r2SCAN+rVV10 run on clean AlN(000-1)-2×2 with Al adatoms, reaction AlCl3(g) → AlCl2* + Cl* (dissociative adsorption; AlCl2 goes to the N rest atom and Cl to the Al adatom) at an adatom and the nearest rest atom (bare Al and bare N), 1.00 nm² cell finished: Δμz per cell at the TS relative to the surface before reaction (z along the outward normal) = -0.40 e Å, Δμz (outward), adsorbed-product state minus pre-step surface = -0.86 e Å
RPBE//r2SCAN+rVV10 run on fluorinated monoclinic ZrO2(-111), with 18.0 F per nm², reaction Zr* + 4 F* + NH3(g) → Zr vacancy + ZrF4(NH3)(g) at a top Zr atom (originally bonded to 6 F; already out on the surface, 6.4 Å from its lattice site), in a rebuilt form of the surface, 1.33 nm² cell (remark: not checked against measurements; the surface has many rebuilt forms, and lower ones may exist; the surface is metastable, as it has a lower form) finished: overall reaction energy per atom removed = 0.22 eV
binary-encounter-Bethe (BEB) theory on Hartree-Fock orbitals with an ωB97M-V threshold run on gaseous TaS2, name: tantalum disulfide (remark: not checked against measurements) finished: total electron-impact ionization cross section at 10 eV = 0.376 Å²
RPBE ΔSCF on r2SCAN+rVV10 geometries run on clean Cu(111), N atom (in H3N2; bonded to 2 H and N, and to Cu of the surface) of the adsorbed product of the step N2H4 → NHNH2* + H* (N2H4 dissociates at a bond to H), coverage 1.14 per nm² (remark: the product may have lower forms) finished: N 1s core-level binding energy relative to EF (calibrated against one experimental peak) = 400.23 eV
PBEsol ΔSCF on r2SCAN+rVV10 geometries run on clean InP(110), Cl atom (in ClH2Si; bonded to Si) of reacted SiH2Cl2 (split into ClH2Si (on P) and Cl (on In)), coverage 0.68 per nm² (remark: its lab check passed, but had no case like this; other products may be lower) finished: Cl 2p3/2 core ionization energy (relative to the vacuum level of the surface with no adsorbate, calibrated using one experimental peak) = 204.81 eV
r²SCAN run on RuAl (Pm3̄m, no. 221), Ti_Al, CsCl type structure, 108-site supercell (remark: not checked against measurements) finished: site-preference energy vs. Ti_Ru, Ru-rich limit = 2.06 eV
r²SCAN run on Ti₂N (P4₂/mnm, no. 136), Sbᵢ (remark: not checked against measurements) finished: solution energy of Sb relative to bulk Sb = 5.87 eV
r²SCAN run on IrSi (Pnma, no. 62), Mn diffusion via vacancies, on Ir's site, paired with a vacancy of Ir, axes b < a < c (remark: not checked against measurements) finished: binding energy of the solute–vacancy pair (positive values mean binding) = 0.05 eV